| crystal | case | theory | remark | energy of the equally strained crystal that it was cut from relative to the bulk monoclinic (P21/c) phase without strain [meV per cation] |
|---|---|---|---|---|
| freestanding HfO2 membrane with (112) faces and 8 cation layers, derived from the tetragonal P42/nmc polymorph | indices based on a 3.6 × 3.6 × 5.2 Å unit cell, -3% in-plane biaxial strain, no adsorbates | r2SCAN+rVV10 | not checked against measurements | 193.5 |